First-principles data

Within DFT (r2SCAN), K2CdSn (space group Cmcm) is found to have a Pugh's ductility index (B/G) of 1.70, a longitudinal wave velocity of 2.83 km/s, a transverse elastic wave velocity vt of 1.63 km/s, an average elastic wave velocity vm of 1.81 km/s, a characteristic Debye temperature Θ of 160 K and a minimum lattice contribution to the thermal conductivity of 0.30 W/(m K).

Within DFT (r2SCAN), orthorhombic TaCo2B3 (space group Pnma) (remark: metallic, and in good metals electrons carry most of the heat) is found to have a Pugh's ductility index (B/G) of 1.50, a longitudinal wave velocity of 7.26 km/s, a transverse elastic wave velocity vt of 4.31 km/s, an average elastic wave velocity vm of 4.78 km/s, a characteristic Debye temperature Θ of 688 K and a minimum lattice contribution to the thermal conductivity of 2.1 W/(m K).

monoclinic PbSn(PO4)2 (space group P2_1/c) was studied in DFT (r2SCAN), where its Pugh's ductility index (B/G) equals 1.49, its longitudinal wave velocity equals 4.69 km/s, its transverse elastic wave velocity vt equals 2.79 km/s, its average elastic wave velocity vm equals 3.09 km/s, its characteristic Debye temperature Θ equals 389 K and its minimum lattice contribution to the thermal conductivity equals 1.0 W/(m K).

monoclinic lutetium niobate (space group P2/c) was studied in DFT (r2SCAN), where its Pugh's ductility index (B/G) equals 2.43, its longitudinal wave velocity equals 5.74 km/s, its transverse elastic wave velocity vt equals 2.96 km/s, its average elastic wave velocity vm equals 3.32 km/s, its characteristic Debye temperature Θ equals 434 K and its minimum lattice contribution to the thermal conductivity equals 1.3 W/(m K).